| formula | space group | case | method | result |
|---|---|---|---|---|
| V2IrB2 | Pnnm | (031)-oriented surface | r2SCAN meta-GGA | surface energy σ 3.00 J/m^2 |
| Ba2OSe | P4/nmm | - | HSE06 hybrid DFT | calculated minimum direct band gap 3.03 eV; calculated fundamental gap including spin–orbit effects 2.92 eV |